Simulation summary

methylated a-SiO2 (SiOCH model) with 2.8 Si-CH3 and 1.4 OH per nm², inhibitor layer of benzoic acid (bound by PhCOOH + OH* → C7H5O2* + H2O), surface cell area 1.45 nm²
functional: rev-vdW-DF2//r2SCAN+rVV10
remark: r2SCAN+rVV10 missed its lab check on layers' densities and losses; another form might fill its gaps; one patch of a glass that a learned potential made; the slab may have a lower form; this layer may not form
saturation coverage, until sites run out or further molecules gain over 0.6 eV less than the first: 0.7 molecules per nm²

bare molybdenum(110), inhibitor layer of pyrrole (bound by pyrrole → C4H4N* + ½ H2), surface cell area 1.54 nm²
functional: optB88-vdW//r2SCAN+rVV10
remark: r2SCAN+rVV10 missed its lab check on layers' densities and losses; the full layer is unfavourable at 200 °C and 100 Pa
saturation coverage, until sites run out or further molecules gain over 2.0 eV less than the first: 5.2 molecules per nm²